Computed values

Calculations on interstitial C near the interface of SiO2 on the polar faces of 4H-SiC (model 3) (0.6 Å into the amorphous SiO2 from interface 2, the C face, (000-1), of 4H-SiC against SiO2, bonded to 1 C + 1 O at charge +2, bonded to 1 C + 1 H + 1 O + 1 Si at charge -2) with HSE06 (remark: one site in one model; shallow levels aren't counted; includes a wider rearrangement of the stack) yield a thermodynamically stable charge state with E_F at the 4H-SiC valence band maximum of 2 e and a stable defect charge in the n-type limit (E_F = E_CBM) of 4H-SiC of 0.00 e.

Calculations on a surface Hf atom (bonded to 6 O, and to O of the adsorbate; 1.1 Å below the adsorbate-free surface's top heavy atom) beside intact adsorbed Si(OEt)4 on bare m-HfO₂(001) surface (coverage 0.95 per nm²) with r2SCAN ΔSCF on r2SCAN+rVV10 geometries (remark: its lab check passed, but had no case like this; the surface is metastable, as it has a lower form; partly dissociated, with a bond stretched by over 18%; at best metastable, as a reacted form is lower; less sure for a transition metal in a compound) yield a XPS chemical shift of Hf 4f7/2 from the substrate component of 0.34 eV, a ΔBE_initial(Hf 4f7/2) vs. substrate peak of 0.29 eV and a final-state contribution to the Hf 4f7/2 core-level shift relative to the substrate peak of 0.05 eV.

With ωB97M-V/SMD//B3LYP-D4, we obtain for the second transition state for cleavage of the Si–O bond in the SiO₂ cluster model Si(OH)₂F-OSiH₃ by HF₂⁻ in water (2 further explicit waters, etchant at 1 mol/L, associative path; at this point: H transfer) (remark: the vibrations don't confirm a saddle) a WBI(Si–O_leaving) of 0.43, a charge of the central Si in Knizia's intrinsic atomic orbital scheme of 1.95 e and a charge of the departing O atom in the intrinsic atomic orbital basis of -0.94 e.

With transition-state theory on r2SCAN+rVV10, we obtain for the reaction Si-O + NH3 → Si-NH2 + H-O of one molecule with one Si-O bond in non-crystalline Hf₂Si₂O₅N₂ (at one 1.59 Å bond picked for a low transition state, with the attacked Si bonded to 3 O and 1 N, and the leaving O to 1 Si and 1 Hf at an angle of 132° to the bond) (remark: not checked against measurements; a learned potential made the glass; other bonds change too; may be several orders of magnitude too high; the search is unsure in glasses with a metal; the highest of 3 saddles; rough, as the saddle's unstable mode wasn't resolved; no tunnelling or back reaction) a base-10 logarithm of the per-bond reaction rate in s⁻¹ under equilibrium with the gas phase (p = 1 bar, T = 25 °C) of -19.3.

Calculations on the reaction Si3H8(g) → Si3H7* + H* (dissociative adsorption) at the two atoms of one dimer (bare Ge and bare Ge) on 2×1-reconstructed clean Ge(001) (2.56 nm² cell) with RPBE//r2SCAN+rVV10 (remark: not checked against measurements) yield an adsorption energy before reaction, E(adsorbed) − E(separated) of 0.49 eV and an E(product) − E(separated reactants) of -0.64 eV.

With PBEsol on HSE06 geometries, we obtain for Li on Zn's site next to S on O's site in wurtzite ZnO in P63mc (charge 0, spin 1/2, about Cs symmetry, nucleus: Zn with 3 O at 1.93 to 1.95 Å and 1 S at 2.30 Å, 2.3 Å from the atom with the most spin) (remark: this charge is never the stable one; the isotropic part lacks core polarization) a ⁶⁷Zn isotropic hyperfine interaction A_iso of -7.53 MHz and an axial hyperfine parameter b(⁶⁷Zn) (where A∥ = a + 2b) of 1.37 MHz.

With HSE06 (relaxed in HSE06) + transition-state theory with r2SCAN prefactors, we obtain for oxygen vacancy in amorphous In–Ga–Zn–O (In:Ga:Zn = 2:1:3) (162-atom sample no. 2) (remark: a learned potential made the glass; not checked against measurements; the highest saddle's energy is only estimated; corrected for the glass's own relaxation) a common logarithm of the defect's diffusion coefficient in cm² s⁻¹, charge state +2, 100 °C of -12.4.

Calculations on PdSi in Pnma (MnP-type structure, axes b < a < c, in shear on (001) along [010], other stresses relaxed) with r2SCAN (remark: the structure may change to another form before the highest stress) yield a lowest phonon frequency at 14% shear strain (small-supercell wavevectors, translational modes excluded, negative if imaginary) of 1.21 THz.

With r2SCAN+rVV10//rev-vdW-DF2, we obtain for the reaction Ta((CH3)3CN)(N(CH3)2)2(NH3)* → Ta((CH3)3CN)(N(CH3)2)2(NH2)* + H* on N-terminated ε-TaN(10-11) (remark: this method puts whole depositions too far uphill) a ΔE_rxn (species adsorbed separately) of -1.56 eV.

With binary-encounter-Bethe (BEB) theory on G0W0 levels//ωB97X-D3(BJ), we obtain for gaseous Si(NMe2)2(OH) (name: bis(dimethylamido)(hydroxo)silicon) (remark: not checked against measurements) an electron ionization (EI) cross-section peak energy of 74 eV.

Calculations on the reaction Ge-S + HCl → Ge-Cl + H-S of one molecule with one Ge-S bond in amorphous GeS2 (at one 2.21 Å bond picked as typical, with the attacked Ge bonded to 4 S, and the leaving S to 2 Ge at an angle of 98° to the bond) with r2SCAN+rVV10 (remark: this method missed its lab check on reaction energies; a learned potential made the glass; other bonds change too) yield a reaction free energy ΔG (T = 25 °C, p = 1 bar for each gas) of 0.53 eV, a reaction free energy ΔG (T = 400 °C, p = 1 bar for each gas) of 1.08 eV and a reaction free energy ΔG (T = 900 °C, p = 1 bar for each gas) of 1.76 eV.

With transition-state theory with Eckart tunneling on CCSD(T)//ωB97X-D3(BJ), we obtain for the gas-phase oxidative addition Co(CH2CHCH2)(CO)2 + HI → CoH(CH2CHCH2)I(CO)2 (remark: the same calculation in ωB97M-V missed its lab check on rates; a large T1 diagnostic; overstated, as the saddle lies below the reactants; may be far slower at low pressure; its basis overbinds saddles with such heavy atoms, so the barrier is probably too low) a log10(k_∞/cm³ molecule⁻¹ s⁻¹) at 100 °C of -9.9, a log10(k_∞/cm³ molecule⁻¹ s⁻¹) at 200 °C of -10.6, a log10(k_∞/cm³ molecule⁻¹ s⁻¹) at 300 °C of -11.1 and a log10(k_∞/cm³ molecule⁻¹ s⁻¹) at 400 °C of -11.5.